Within DFT (r2SCAN), an O atom (bonded to 4 Zn; 3.00 Å from the defect) at an O vacancy holding one H (charge +1; as H on metal; the missing O was bonded to 1 Ga and 2 Zn; nearest metals Ga at 1.8 Å, Zn at 1.9 Å, Zn at 2.4 Å, Zn at 3.3 Å and Zn at 3.6 Å) in amorphous Ga-Zn oxide (Ga:Zn = 1:5) (remark: such values missed their lab check; a learned potential made the glass) is found to have a ¹⁷O NMR quadrupolar coupling parameter C_Q of 3.53 MHz and a ηQ of 0.84. Within binary-encounter-Bethe (BEB) theory on G0W0 levels//ωB97X-D3(BJ), gaseous C6H6 (name: benzene) (remark: not checked against measurements) is found to have a total electron-impact ionization cross section at 10 eV of 0.215 Å², a total electron-impact ionization cross section at 12 eV of 0.882 Å², a total electron-impact ionization cross section at 15 eV of 2.37 Å², a total electron-impact ionization cross section at 20 eV of 5.40 Å², a total electron-impact ionization cross section at 30 eV of 9.93 Å² and a total electron-impact ionization cross section at 50 eV of 13.5 Å².